{"compound": "aqueous species Cu(C3H10N2)(H2O)⁺", "system": "trigonal planar, singlet, ligand bound by 2 amine N; ligand, in any protonation state: 1,3-diaminopropane", "method": "B3LYP-D4/C-PCM with 12 explicit outer waters", "mean bond length from Cu to the ligand's amine N [Å]": 2.054, "mean bond length from Cu to water [Å]": 2.005, "number of hydrogen bonds donated to the outer waters": 3, "number of hydrogen bonds accepted from the outer waters": 1}